DFT results

HSE03 predicts that Au4PtSc5 (101) in No. 123 (6.6 Å thick film) has a density of electronic states g(E) within roughly 0.2 eV on either side of the Fermi level of 0.554 states/eV per atom.
HISS gives NiPt3W in No. 15 a density of electronic states g(E) within roughly 0.2 eV on either side of the Fermi level of 0.467 states/eV per atom.